Computed values

Calculations on tetragonal P42/nmc Hf0.5Zr0.5O2 with Al substituting 6.25% of the cation sites and charge-compensating vacancies on 1.56% of the O sites (relaxed lattice parameters and positions (zero stress), one Hf15Zr15Al2O63 SQS, no configurational averaging) with DFT (LDA) (remark: not checked against measurements; the cell is held, and may deform if free) yield an average ion-clamped dielectric constant ε∞ of 5.27.
With ωB97M-V//ωB97X-D3(BJ), we obtain for the gas-phase dissociation InCl2(NMe2)⁻ → InCl2⁻ + NMe2 (remark: not checked against measurements) a dissociation energy (T = 0 K) of 0.87 eV.
Calculations on adsorbed CH3C(O)CHCHCHCH on Ru(0001) with rev-vdW-DF2 (remark: this method missed its lab check) yield a ΔE_form with CH4, H2O and H2 gases as the energy reference of 4.26 eV.
With PBE0-D3(BJ) on r2SCAN+rVV10 geometries, we obtain for the reaction Si-O + HBr → Si-Br + H-O of one molecule with one Si-O bond in Si2N2O (amorphous) (attack at the Si of one SiO3N1 unit, 1.6 Å bond taken as typical, leaving O shared by 2 Si with a bridging angle of 145°) (remark: not checked against measurements; a learned potential made the glass; other bonds change too) an energy of the unreacted molecule adjacent to the bond vs. the isolated molecule and guest-free glass of 2.53 eV.
Calculations on the etch step (*O)3Si(SH) + H2O(g) → (*O)3Si(OH) + H2S(g) (H2O replacing SH) on α-cristobalite SiO2(101) with 4.9 single silanols per nm² (1.63 nm² cell) with rev-vdW-DF2//r2SCAN+rVV10 (remark: r2SCAN+rVV10 missed its lab check on barriers; a higher saddle may lie on the way) yield a ΔE‡ relative to the adsorbed reactants of 1.31 eV, an ETS (relative to separated reactants) of 0.61 eV and a reverse barrier height measured from the adsorbed product state of 1.38 eV.
With transition-state theory on r2SCAN+rVV10, we obtain for RuO4 adsorbed on a full inhibitor layer of butanoic acid (bound by nPrCOOH + NH2* → C4H7O2* + NH3; 4.3 per nm²), less one molecule per cell, on amorphous Si3N4 with 4.3 NH2 and 4.3 NH per nm² (1.16 nm² cell) (remark: not checked against measurements; one patch of a glass that a learned potential made; the slab has a lower form; with estimated vibrations) an Arrhenius activation energy Ea,des for desorption of the intact molecule, T = 250 °C of 0.39 eV, a log₁₀ of the Arrhenius prefactor for desorption of the intact molecule, in s⁻¹, at 250 °C of 15.4, a log10 of the first-order rate constant for molecular desorption in s⁻¹ at 150 °C of 10.7, a log10 of the first-order rate constant for molecular desorption in s⁻¹ at 250 °C of 11.6 and a log10 of the first-order rate constant for molecular desorption in s⁻¹ at 350 °C of 12.2.
With transition-state theory on PBEsol, we obtain for a single Rh adatom at a B step (with a triangular microfacet), with Zn in every second site of its edge, of Rh(111) (remark: the same calculation in r2SCAN+rVV10 missed its lab check on barriers; the adatom is metastable, as it's lower once it enters or rearranges the surface; the added element's arrangement is assumed) a Γ_hop per path for step descent at 25 °C of 1.3e-05 s⁻¹, a Γ_hop per path for step descent at 100 °C of 0.036 s⁻¹, a Γ_hop per path for step descent at 250 °C of 310 s⁻¹ and a Γ_hop per path for step descent at 400 °C of 46000 s⁻¹.
Calculations on YPdIn (space group #189) (relaxed using the r2SCAN functional) with DFT-HSE06 yield a specific Sharvin conductance, (0001) plane of 0.582 ×10¹⁵ S/m², a specific Sharvin conductance, (10-10) plane of 0.308 ×10¹⁵ S/m², a specific Sharvin conductance, (11-20) plane of 0.314 ×10¹⁵ S/m² and a specific Sharvin conductance, (10-11) plane of 0.565 ×10¹⁵ S/m².
With PBEsol on HSE06 geometries, we obtain for a F substitutional on O complexed with the Al vacancy in α-Al2O3 (space group #167) (charge -1, spin 1/2, about C1 symmetry, nucleus: Al with 6 O at 1.83 to 1.99 Å, 1.93 Å from the atom with the most spin) a ²⁷Al quadrupolar coupling constant of 3.25 MHz and a Voronoi spin population of the atom of -0.003 electrons.
Calculations on a Zn atom (bonded to 5 O; 2.48 Å from the defect) at interstitial H (charge +1; as a hydroxyl; nearest metals Zn at 2.5 Å, Ga at 2.6 Å, In at 2.6 Å, Zn at 2.9 Å and In at 3.1 Å) in amorphous InGaZnO4 (cooled at 270 K/ps) with DFT-r2SCAN (remark: such values missed their lab check; a learned potential made the glass) yield a C_Q (e²qQ/h) of ⁶⁷Zn of -7.7 MHz and an asymmetry ηQ of the quadrupole coupling tensor of 0.30.
With r2SCAN+rVV10, we obtain for the reaction MoO2Cl2 → MoOCl2* + O* (dissociative adsorption) on bare Ir(111) (1.02 nm² cell) a zero-point energy correction to the activation energy from the adsorbed state of -0.01 eV, a ZPE correction to the transition state energy, referenced to the separated reactants of -0.02 eV, a ZPE contribution to the adsorption energy of the precursor state before reaction of 0.00 eV and a zero-point correction to ΔE_rxn, from the separated reactants to the product of 0.00 eV.
With rev-vdW-DF2, we obtain for the reaction CHC* → CH* + C* on Co/Si-terminated CoSi(100) (remark: this method missed its lab check) an intrinsic activation energy of the surface step, from the adsorbed reactant of 1.47 eV.
Calculations on a Zn atom (bonded to 4 O; 3.84 Å from the defect) at an O vacancy holding one H (charge +1; as H on metal; the missing O was bonded to 2 Ga and 1 Zn; nearest metals Ga at 1.8 Å, Zn at 1.9 Å, Ga at 2.6 Å, Ga at 2.7 Å and Ga at 3.7 Å) in amorphous phase of In-Ga-Zn-O with 2:1:1 cation stoichiometry with DFT-r2SCAN (remark: such values missed their lab check; a learned potential made the glass) yield a C_Q (e²qQ/h) of ⁶⁷Zn of 31.3 MHz and an asymmetry ηQ of the quadrupole coupling tensor of 0.18.
With r2SCAN+rVV10, we obtain for a C atom (bonded to 2 H and 2 C; one of 2 alike) of intact adsorbed BuOH on clean W(110) (adsorbed at a surface density of 0.88 × 10¹⁴ per cm²) an internuclear distance of the carbon-hydrogen bond of 1.10 Å, a r(C-C) of 1.52 Å and a perpendicular height above the outermost heavy atom of the adsorbate-free substrate of 3.7 Å.
With DFT-r2SCAN, we obtain for a Si dangling bond (backed by three Si, a centre of the Pb family) near the interface of nitrided-SiO2/Si(110) (1.0 Å from interface 2 on the Si side) (remark: one site in one model; the same calculation in HSE06 failed its lab check) a 0/-1 CTL with respect to the VBM of Si of 0.67 eV.
Calculations on SrCo2Al9 (space group P6/mmm) (r2SCAN structure) with r2SCAN with spin–orbit coupling yield a specific Sharvin conductance, (0001) plane of 0.268 ×10¹⁵ S/m², a specific Sharvin conductance, (10-10) plane of 0.185 ×10¹⁵ S/m², a specific Sharvin conductance, (11-20) plane of 0.182 ×10¹⁵ S/m² and a specific Sharvin conductance, (10-11) plane of 0.261 ×10¹⁵ S/m².
Calculations on the reaction [C4H9O3P]H* + Ru(EtCp)2 → [C4H9O3P]Ru(EtCp)* + EtCpH (Ru(EtCp)2 = bis(ethylcyclopentadienyl)ruthenium) at a full inhibitor layer of butylphosphonic acid (bound by BuPO3H2 + H* → PC4H10O3* + H2; 5.1 per nm²), less one molecule per cell, on H-capped silicon (100)-(2×1) surface, one H on each atom of the dimers (1.18 nm² slab cell, gas phase at 10 Pa) with transition-state theory on HSE06-D3(BJ)//r2SCAN+rVV10 (remark: not checked against measurements; with estimated vibrations) yield an activation energy from the local Arrhenius slope for gaseous product desorption at 250 °C of 0.80 eV and a common logarithm of k_des in s⁻¹ for the volatile product at 250 °C of 10.0.
With DFT-r2SCAN, we obtain for an unsaturated bond on a C atom bonded to three Si atoms, close to the interface of SiO2 on the polar faces of 4H-SiC, model 4 (0.9 Å into the 4H-SiC from interface 2, the C face, (000-1), of 4H-SiC against SiO2, Fermi level at the VBM of 4H-SiC, against H2 molecules) (remark: one site in one model; not checked against measurements) a formation energy starting from the H-saturated site, charge state q = 0 of 2.08 eV and a formation energy starting from the H-saturated site, charge state q = -1 of 3.23 eV.
With ωB97M-V/SMD//B3LYP-D4 with no outer waters, we obtain for [In(C2H7NO)(H2O)4]³⁺ dissolved in water (octahedral, singlet, ligand bound by 1 alcohol OH and 1 amine N, protonated at coordinated alcohol O; ligand, in any protonation state: ethanolamine) an IAO charge on In of 1.70 e, an intrinsic atomic orbital charge on the ethanolamine ligand of 0.50 e, an IAO group charge averaged over the water ligands of 0.20 e and an IAO charge on the most positive H of 0.450 e.
Calculations on atomic P surface species on the Si-terminated (110) face of Mo3Si with optB88-vdW//rev-vdW-DF2 (remark: the same calculation in rev-vdW-DF2 missed its lab check) yield a formation energy w.r.t. PH3(g) + H2(g) of -1.25 eV.
Calculations on gaseous TaCl4(OEt)⁻ (doublet, anion of: tetrachloro(ethoxo)tantalum) with ωB97X-D3(BJ) yield a Hirshfeld charge of the tantalum atom of 0.48 e, a least positive chlorine partial atomic charge (Hirshfeld) of -0.36 e, a maximum Cl partial atomic charge (Hirshfeld) of -0.29 e, an ethoxide ligand charge (Hirshfeld) of -0.20 e, a Hirshfeld spin population on the Ta atom of 0.78 and a min. Hirshfeld spin on one Cl atom of 0.05.
Calculations on ruthenium impurity atoms dissolved in MoP (space group #187) (rich limits from the elemental reference phases or the onset of spontaneous vacancy formation, neglecting secondary compound phases) with PBEsol on r2SCAN geometries (remark: the same calculation in r2SCAN missed its lab check; this route is in doubt) yield an activation energy for Mo-vacancy-mediated diffusion at equilibrium under Mo-rich conditions, referenced to the most stable site of 6.31 eV, a Q (V_P mechanism, equilibrium, Mo-rich, from the most stable site) of 5.00 eV, a Q (V_Mo mechanism, equilibrium, P-rich, from the most stable site) of 4.79 eV and an activation energy for P-vacancy-mediated diffusion at equilibrium under P-rich conditions, referenced to the most stable site of 9.57 eV.
Calculations on a Sc substitutional on W in 2H-WSe2 with r2SCAN+rVV10 (remark: this charge state isn't settled) yield a minimum Sc–Se interatomic distance in charge state 0 of 2.59 Å and a distance of the Sc atom from the lattice site, charge 0 of 0.01 Å.
Calculations on the aqueous hydrolysis of the silicon model compound Si(SiH3)3-SiH3 at the Si-Si bond (direct reaction in pure water with no adduct, 3 more waters included explicitly, alternative to the lowest route found) with ωB97M-V/SMD//B3LYP-D4 (remark: this method missed its lab check) yield a Gibbs free energy barrier at 25 °C (largest rise from the reactants or any preceding minimum) of 156.6 kJ mol⁻¹.
With ωB97X-D3(BJ), we obtain for gaseous TaCl4(OAc)⁺ (doublet, cation of: (acetato)tetrachlorotantalum) a Hirshfeld charge of the tantalum atom of 0.71 e, a least positive chlorine partial atomic charge (Hirshfeld) of 0.01 e, a maximum Cl partial atomic charge (Hirshfeld) of 0.10 e, a Hirshfeld charge on the acetato ligand of 0.08 e, a Hirshfeld spin population on the Ta atom of 0.00 and a min. Hirshfeld spin on one Cl atom of 0.00.
With DFT-r2SCAN, we obtain for a Zn atom (bonded to 4 O; 3.83 Å from the defect) at an O vacancy (charge 0; the missing O was bonded to 2 Ga and 1 Zn; nearest metals Zn at 1.6 Å, Ga at 1.6 Å, Ga at 2.7 Å, Zn at 3.7 Å and Ga at 3.7 Å) in a-GaZnO (Ga:Zn = 1:1) (remark: not checked against measurements; a learned potential made the glass; with the core hole its sign may differ) an initial-state contribution to the Zn 1s binding energy shift from the average over Zn atoms in the defect-free film of 0.10 eV and a Zn 1s binding energy shift in the initial-state approximation, relative to the same atom without the defect of 0.04 eV.
Calculations on the breaking of the Si-N bond by F⁻(aq) in silicon nitride modeled as the cluster Si(NH2)3-NHSi(OH)3 (explicit solvation by 3 further H2O, 1 mol dm⁻³ etchant, by an associative mechanism) with B3LYP-D4/C-PCM (remark: this method missed its lab check; ωB97M-V's Si-N barriers are far below those from measured etch rates) yield an increase in Gibbs energy at 25 °C across the pair of points setting the barrier in ωB97M-V of 58.5 kJ mol⁻¹.
With scalar-relativistic MP2, we obtain for an isolated pair of neutral Si and In atoms (lowest electronic state found, relative to the separate atoms) (remark: not checked against measurements) an interaction potential at an internuclear distance of 0.25 Å of 7424.5 eV, an interaction potential at an internuclear distance of 0.3 Å of 4936.9 eV, an interaction potential at an internuclear distance of 0.35 Å of 3437.5 eV, an interaction potential at an internuclear distance of 0.4 Å of 2420.4 eV, an interaction potential at an internuclear distance of 0.45 Å of 1739.6 eV and an interaction potential at an internuclear distance of 0.5 Å of 1282.3 eV.
With rev-vdW-DF2, we obtain for the reaction ScCp2Cl* + Al(CH3)3* → ScCp2* + Al(CH3)3Cl* on Al/Sc-terminated Al3Sc(111) (remark: this method puts whole depositions too far uphill; an adsorbate has partly split) an energy change of the surface reaction, each species adsorbed on its own of 0.40 eV.
With transition-state theory with Eckart tunneling on r2SCAN-D4//ωB97X-D3(BJ), we obtain for gas-phase ligand exchange between BBr3 and Zn(C2H5)2 to form BBr2CH2CH3 and Zn(C2H5)Br (remark: not checked against measurements) a decadic logarithm of the reaction rate constant in cm³ per molecule per second at 100 °C in the high-pressure limit of -16.3, a decadic logarithm of the reaction rate constant in cm³ per molecule per second at 200 °C in the high-pressure limit of -16.2, a decadic logarithm of the reaction rate constant in cm³ per molecule per second at 300 °C in the high-pressure limit of -16.0 and a decadic logarithm of the reaction rate constant in cm³ per molecule per second at 400 °C in the high-pressure limit of -15.9.
With DFT-r2SCAN, we obtain for a Ga atom (bonded to 4 O; 3.27 Å from the defect) at interstitial H (charge -1; as H on metal; nearest metals Zn at 1.7 Å, Zn at 2.0 Å, Zn at 2.2 Å, Zn at 3.0 Å and Ga at 3.2 Å) in a-GaZnO (Ga:Zn = 1:5) (remark: such values missed their lab check; a learned potential made the glass; usually not the lowest form at this charge) a nuclear quadrupole coupling constant C_Q of ⁷¹Ga of 16.0 MHz and an asymmetry ηQ of the quadrupole coupling tensor of 0.25.
Calculations on TS1 for Ge–O cleavage by HF in the GeO2 cluster model Ge(OGeH3)(OH)2-OGeH3 in aqueous solution (3 further explicit waters, etchant at 1 mol/L, associative path; at this point: Ge-F forms and 2 H transfers) with B3LYP-D4/C-PCM yield a Ge–O distance to the leaving group of 1.775 Å, a magnitude of the imaginary vibrational frequency of 151 cm⁻¹, a bond-forming Ge–F distance of 2.327 Å and an angle θ between the incipient bond and the bond to the leaving group (LG) of 82 degrees.